Calculated properties

HfS4Sn (P3m1)
functional: HSE06+D3
theoretical minimum direct energy gap: 2.690 eV

NbW (P2_1/m)
functional: TPSS
mean atomic volume: 17 Å3/atom

AsBaMg2Sb (P3m1)
functional: HSE06
remark: doubtful: it includes the strain energy of another functional's geometry
ΔH_f: -1.0 eV atom⁻¹

Eu2Ge6PdPt (Amm2)
functional: TASK
theoretical energy gap: 0.0 eV

Ba2ZrFeO6 (Fm-3m)
functional: r2SCAN+SOC
D(E) averaged from about 0.2 eV below to about 0.2 eV above E_F: 0.156 states/eV per atom
maximum local spin moment: 3.525 μB
largest magnitude of the atomic orbital moment μ_L: 0.009 μB

Mo2S5SeW (P3m1)
functional: rVV10
hole effective mass (harmonic mean over directions): 0.898 m₀
G_H: 36.09 GPa
Young's modulus E in the Hill approximation: 89.42 GPa
single-crystal elastic constant C11: 205.9 GPa
single-crystal elastic constant C12: 52.62 GPa

BCaIr (P-6m2)
functional: HSE06
theoretical energy gap: 0.0 eV

LiRh6Si4 (P-6m2)
functional: PBEsol
ΔH_f: -0.8 eV atom⁻¹

InNb3 (Pm-3n), pressurized to 12 GPa
functional: optB88-vdW
D(E) averaged from about 0.2 eV below to about 0.2 eV above E_F: 1.458 states/eV per atom

IrMgNbNi (F-43m)
functional: rMS-RPBEl
ΔH_f: -0.3 eV atom⁻¹

half-Heusler BiCuMg, pressurized to 3 GPa
functional: HSE03
theoretical energy gap: 0.0 eV

Rb2AsBr5 (I4mm)
functional: HSE06
theoretical minimum direct energy gap: 3.635 eV

MgAg2Sn (P4/mmm)
functional: PBEsol
room-temperature resistivity: 7 uOhm cm

BiI6In2Na (R3)
functional: HSE06
remark: without LO-TO splitting
top zone-centre optical mode: 118 1/cm

Co4FePd (P3m1)
functional: EAM (force field)
single-crystal elastic constant C44: 51.20 GPa
Voigt-Reuss-Hill Poisson ratio ν_VRH: 0.358
polycrystalline longitudinal sound velocity: 5.085 km/s
S-wave velocity of the polycrystalline material: 2.391 km/s
Debye temperature Θ_D from the average sound velocity: 350.7 K

Al2Ga3Sb6Tl (P3m1)
functional: HSE06
remark: doubtful: the gap is so narrow that the bands may be inverted
hole effective mass (harmonic mean over directions): 0.091 m₀

K2PtCl6-type rubidium hexachlorohafnate
functional: PBEsol
remark: without LO-TO splitting
top zone-centre optical mode: 331 1/cm

PtSi2 (Fm-3m)
functional: r2SCAN-L
D(E) averaged from about 0.4 eV below to about 0.4 eV above E_F: 0.308 states/eV per atom

Be3Se4Zn (P-43m), pressurized to 10 GPa
functional: HSE06
theoretical energy gap: 3.3 eV

CsNaSe (P-6m2), in the unit cell of CsNaS
functional: DD-PBE0
theoretical energy gap: 3.4 eV

Fe2MnPt3 (P4/mmm)
functional: PBEsol
remark: not the ground state
single-crystal elastic constant C44: 95.64 GPa
maximum local spin moment: 3.758 μB

AgCoGa2Ni4 (I4/mmm)
functional: PBEsol
net spin moment: 0.2 μB per atom

AsCaPt (P-6m2)
functional: HSEsol
remark: doubtful
mean Fermi velocity ⟨v_F⟩: 7.863 10⁵ m/s

Bi2O6Te (Ccce)
functional: r2SCAN
mean atomic volume: 14 Å3/atom